Calculated properties

HSE06 run on YCoSn (space group Pnma) (remark: doubtful) finished: calculated energy band gap = 0.42 eV
r²SCAN run on Cu₃AgSi₂S₂Se₄ (space group P1, triclinic) finished: calculated energy band gap = 1.07 eV
HISS run on SrCa₂Au₃ (space group P4/mmm, tetragonal), (1 1 0) face, 12.9 Å slab finished: calculated energy band gap = 0.00 eV
HISS run on ordered Hf₀.₂Ti₀.₈C (space group C2/m, monoclinic), (1 1 0) face, 8.8 Å slab finished: calculated energy band gap = 0.00 eV
HSE06 run on Hg3SSe2 (space group Cc), (010) surface, 19.3 Å film finished: calculated energy band gap = 0.64 eV
HSE06 run on ScNi₃Ga₂ (space group P6₃/mmc, hexagonal) finished: calculated energy band gap = 0.00 eV
HSE06 run on SrCa2Zn2 (space group Cmmm) finished: calculated energy band gap = 0.00 eV
HSEsol run on BaMg₂S₃ (space group Immm, orthorhombic), (0 1 0) face, 7.7 Å slab finished: calculated energy band gap = 2.45 eV
HSE06 run on Fr3Cu3Sb2 (space group R-3m) finished: calculated energy band gap = 1.81 eV
HSE12 run on KCd₂Zn₂As₃ (space group R3̄m, rhombohedral), (112̄0) face, 8.4 Å slab finished: calculated energy band gap = 1.37 eV
HSE06+D3 run on CaBi₂S₄ (space group R3̄m, rhombohedral), atomically thin sheet, 1 ML finished: calculated energy band gap = 2.32 eV
PBEsol run on RbBS2, (11-20) film, about 8 Å thick, with Na for the outermost Rb finished: calculated energy band gap = 2.79 eV